Co3Zr2Hf (P-3m1, trigonal), (10-10)-oriented surface, thickness t = 11.5 Å
functional: r²SCAN
remark: doubtful
surface energy: 2.30 J/m^2

SnRuLa (C2/m, monoclinic), (0 0 1)-oriented surface, thickness t = 14.9 Å
functional: r²SCAN
surface energy: 0.80 J/m^2

BiNa2Fr (Pmmn, orthorhombic), (0 1 0)-oriented surface, thickness t = 7.6 Å
functional: MS-B86bl
remark: doubtful: it includes the strain energy of another functional's geometry
surface energy: 0.19 J/m^2

TiVAl2 (I4/mmm), (100) surface, 11.6 Å film
functional: GGA-PBEsol
surface energy: 1.94 J/m^2

Al3Pt2La2Mg (Cm, monoclinic), (0 1 0)-oriented surface, thickness t = 10.8 Å
functional: PET-MAD-S 1.6 (machine-learned potential)
surface energy: 1.37 J/m^2

MoWNb (I4mm, tetragonal), (1 0 0)-oriented surface, thickness t = 11.1 Å
functional: HSE06
remark: doubtful: it includes the strain energy of another functional's geometry
surface energy: 3.81 J/m^2

Au2NiMo (P4mm, tetragonal), (1 1 0)-oriented surface, thickness t = 5.8 Å
functional: HSE12
remark: doubtful: it includes the strain energy of another functional's geometry
surface energy: 1.63 J/m^2

ZrTl4Te4 (C2/m, monoclinic), (1 1 0)-oriented surface, thickness t = 12.1 Å
functional: r²SCAN
surface energy: 0.30 J/m^2

ZnAl3 (C2/m), (010) surface, 7.0 Å film
functional: PET-OMat-S (machine-learned potential)
surface energy: 0.86 J/m^2

RhCu2 (P-3m1), (0001) surface, 6.3 Å film
functional: HSE12s
remark: doubtful: it includes the strain energy of another functional's geometry
surface energy: 1.39 J/m^2

Ga6Ni2Co (P-3m1, trigonal), (10-10)-oriented surface, thickness t = 10.4 Å
functional: r²SCAN
surface energy: 1.51 J/m^2

InY4Se3 (I4/mmm, tetragonal), (1 0 0)-oriented surface, thickness t = 14.5 Å
functional: BEEF-vdW
remark: doubtful: it includes the strain energy of another functional's geometry
surface energy: 0.61 J/m^2

ordered Hg0.5Zn0.5S (Pmn21, orthorhombic), (1 1 0)-oriented surface, thickness t = 10.6 Å
functional: MS1
remark: doubtful: it includes the strain energy of another functional's geometry
surface energy: 0.46 J/m^2

GaAg3Pd4 (I4/mmm, tetragonal), (1 0 0)-oriented surface, thickness t = 4.2 Å
functional: HSEsol
remark: doubtful: it includes the strain energy of another functional's geometry
surface energy: 1.25 J/m^2

Fe2Si (P4/mmm, tetragonal), (1 1 0)-oriented surface, thickness t = 7.8 Å
functional: SevenNet-0 (machine-learned potential)
surface energy: 1.51 J/m^2

SnPd2Ca (Pmmn, orthorhombic), (0 0 1)-oriented surface, thickness t = 10.6 Å
functional: r²SCAN
surface energy: 0.62 J/m^2

MgCd3S3Se (Cm), (010) surface, 10.3 Å film
functional: PET-OMAD-S (machine-learned potential)
surface energy: 0.44 J/m^2

AgZnPO4 (I-4), (100) surface, 7.7 Å film
functional: GGA-PBEsol
surface energy: 0.55 J/m^2

PtPd8Sn2 (Immm), (001) surface, 11.8 Å film
functional: r2SCAN-L
remark: doubtful: it includes the strain energy of another functional's geometry
surface energy: 1.29 J/m^2

Ag3Rh2Mg4 (P-3m1, trigonal), (0001)-oriented surface, thickness t = 8.4 Å
functional: PET-OMAD-S (machine-learned potential)
surface energy: 1.23 J/m^2

ordered Ga0.5Al0.5Bi (R3m, rhombohedral), (11-20)-oriented surface, thickness t = 4.5 Å
functional: r²SCAN
surface energy: 0.37 J/m^2

Ga5NAs4 (Imm2, orthorhombic), (1 0 0)-oriented surface, thickness t = 5.8 Å
functional: PET-OMAD-S (machine-learned potential)
surface energy: 0.63 J/m^2

Pb3Sn2SSe4 (I4/mmm), (100) surface, 4.2 Å film
functional: r2SCAN+rVV10
surface energy: 0.30 J/m^2

MgS (P63mc, hexagonal), (10-10)-oriented surface, thickness t = 6.9 Å
functional: GGA-PBEsol
surface energy: 0.63 J/m^2